DFT results

InNbTa2 in P4/mmm, using the Zr2NbIn cell parameters by DFT-HSE06 -> D(E) averaged from about 0.2 eV below to about 0.2 eV above EF 0.464 states/eV per atom
Sc2ZnAg in Fm-3m by DFT-r2SCAN -> D(E) averaged from about 0.2 eV below to about 0.2 eV above EF 0.723 states/eV per atom, average vF 4.698 10⁵ m/s, Drude plasma energy ħω_p averaged over directions 5.172 eV, direction-averaged ρλ 10.01 10⁻¹⁶ Ω m²
Pt5Ru in Cmmm, using the RuIr5 cell parameters by OFR2 -> D(E) averaged from about 0.2 eV below to about 0.2 eV above EF 1.425 states/eV per atom
τ-manganese aluminum in P4/mmm, +0.5% uniaxial strain parallel to [100] by DFT-HSE06 -> D(E) averaged from about 0.2 eV below to about 0.2 eV above EF 0.339 states/eV per atom, spin polarization around the Fermi energy -43.30 %, maximum local spin moment 3.932 Bohr magnetons [experiment: unstrained MnAl (τ, P4/mmm): ordered moment = 1.94 μB (for Mn)]
Zn4Cu in I4/mmm, on the lattice of Pt4Cu by WC -> D(E) averaged from about 0.2 eV below to about 0.2 eV above EF 0.296 states/eV per atom
AuHfTi in P-3m1 by DFT-PBEsol -> D(E) averaged from about 0.2 eV below to about 0.2 eV above EF 1.095 states/eV per atom, polycrystalline shear modulus in the Voigt-Reuss-Hill approximation 33.10 GPa, Hill Young's modulus EH 92.01 GPa, elastic stiffness constant C11 195.7 GPa, elastic stiffness constant C12 103.0 GPa, elastic stiffness constant C13 98.33 GPa
Ga3ZnLa in I-4m2 by DFT (LDA) -> D(E) averaged from about 0.2 eV below to about 0.2 eV above EF 0.256 states/eV per atom
L12 ZrPt3 in Pm-3m, +0.75% biaxial strain in the (001) plane by DFT (LDA) -> D(E) averaged from about 0.2 eV below to about 0.2 eV above EF 0.149 states/eV per atom, energy relative to the unstrained structure 1.901 meV/atom, mean in-plane stress (negative in compression) 2.779 GPa
Pb3SnO in Pm-3m by DFT-PBEsol -> D(E) averaged from about 0.2 eV below to about 0.2 eV above EF 0.259 states/eV per atom, polycrystalline shear modulus in the Voigt-Reuss-Hill approximation 22.40 GPa, Hill Young's modulus EH 60.02 GPa, elastic stiffness constant C11 111.4 GPa, elastic stiffness constant C12 37.97 GPa, elastic stiffness constant C44 15.90 GPa
IrGe2 in P6/mmm by LAK -> D(E) averaged from about 0.2 eV below to about 0.2 eV above EF 0.834 states/eV per atom, energy per atom referenced to the Fm-3m structure 976.8 meV/atom
SnGaMg5 in P4/mmm by AM05 -> D(E) averaged from about 0.2 eV below to about 0.2 eV above EF 0.304 states/eV per atom
IrCaGe2 in R-3m by HSE12s -> D(E) averaged from about 0.2 eV below to about 0.2 eV above EF 0.493 states/eV per atom, average vF 4.856 10⁵ m/s
La3P2S in P-3m1 by HSE12s -> D(E) averaged from about 0.2 eV below to about 0.2 eV above EF 0.262 states/eV per atom
RuLa2Ba in R3m by MS-B86bl -> D(E) averaged from about 0.2 eV below to about 0.2 eV above EF 0.790 states/eV per atom
ZrPt2S2Te4 in P3m1, +0.75% biaxial strain in the (0001) plane by DFT (LDA) -> D(E) averaged from about 0.2 eV below to about 0.2 eV above EF 0.399 states/eV per atom, energy relative to the unstrained structure 1.180 meV/atom, mean in-plane stress (negative in compression) 1.158 GPa
PtGe2 (platinum digermanide) in Pnnm by HISS -> D(E) averaged from about 0.2 eV below to about 0.2 eV above EF 0.316 states/eV per atom